Within DFT-LDA, TiVGe4 (space group F222) (remark: doubtful: it includes the strain energy of another functional's geometry) is found to have a formation energy of -0.31 eV/atom.
Within r²SCAN+D3(BJ), Ga4TeSeS2 (space group Cm) is found to have a mean spacing of the layers of 8.021 Å.
A neutral Si vacancy (next to 4 Si) in Sn3Si5 (space group P-43m) (32-atom cell) was studied in GGA-PBE, where its net spin moment of the cell equals 0.007 μB and its largest spin moment on one atom equals 0.000 μB.
Within SevenNet-l3i5 (machine-learned potential), neutral O in an interstitial position in RhPb2 (space group I4/mcm) (24-site supercell, μ_Rh at the Rh-rich limit) is found to have a formation energy of -1.24 eV.
Within r²SCAN, CdHgSTe (space group R3m) is found to have a volume of 30.5 Å³/atom.
The (010) surface of NiVTe4 (space group P21/m) (5.4 Å film) was studied in GGA-PBE, where its work function equals 4.06 eV.
Within PET-OMat-S (machine-learned potential), Ag6LiInS4 (space group I222) (remark: doubtful: it relaxed to a cell whose proportions differ from the given one's by over 8%) is found to have a bulk modulus of 31 GPa.
WSeS (space group C2/m) was studied in PBE+D3(BJ), where its lattice constant a equals 25.64 Å, its lattice constant b equals 3.216 Å and its lattice constant c equals 5.558 Å.
WNiSi (space group Amm2) was studied in GGA-PBEsol, where its density of states within about 0.4 eV of the Fermi level equals 0.592 states/eV per atom.
Within GGA-PBE, Ti3CN2 (space group P-3m1) is found to have a theoretical band gap of 0.00 eV.
titanium orthosilicate (space group C2) was studied in rigid-ion Morse (force field), where its volume equals 20.0 Å³/atom.
TaSiC2 (space group R3m) was studied in GGA-PBEsol, where its lattice constant a equals 3.192 Å and its lattice constant c equals 16.57 Å.